{"compound": "the reaction Rh(EtCp)(CO)2* → Rh(cyclo[C(CHCH3)CHCHCHCH])(CO)2* + H* on Rh(111) precovered with 10.2 O per nm²", "system": "1.57 nm² cell", "method": "harmonic transition-state theory on rev-vdW-DF2", "remark": "this method missed its lab check on clean surfaces' barriers; the barrier may be far too high, as the path may not begin at the reactant's lowest pose; may be too fast, as any rise to the separated fragments isn't counted", "log10 of the forward rate constant in s⁻¹ (200 °C)": -0.6, "log10 of the forward rate constant in s⁻¹ (300 °C)": 1.8, "log10 of the forward rate constant in s⁻¹ (400 °C)": 3.5, "log10 of the reaction probability per collision from the gas (300 °C, if the layer doesn't block it)": 0.0}
{"compound": "bond-breaking step SiH3CH3* → CH3* + SiH3* on Co/Si-terminated CoSi(100) with a pre-adsorbed iPr-dad layer of 0.6 nm⁻²", "system": "1.56 nm² cell, iPr-dad: 1,4-diisopropyl-1,4-diazabutadiene", "method": "harmonic transition-state theory on optB88-vdW//rev-vdW-DF2", "remark": "the same calculation in rev-vdW-DF2 missed its lab check on clean surfaces' barriers; an adsorbed state may be short-lived; it may split as it lands; the barrier may be too high, as the path starts above the reactants' lowest state", "log10 of the forward rate constant in s⁻¹ (200 °C)": 0.2, "log10 of the forward rate constant in s⁻¹ (300 °C)": 2.3, "log10 of the forward rate constant in s⁻¹ (400 °C)": 3.7}